Simulation summary

Calculations on an O atom (bonded to 3 Ga and 1 Zn at 1.91 to 2.06 Å) in InGaZnO4 (amorphous) (pristine, quenched model 2) with HSE06 on r²SCAN geometries (remark: such values missed their lab check; a learned potential made the glass) yield a ¹⁷O quadrupole coupling constant (C_Q) of -2.96 MHz.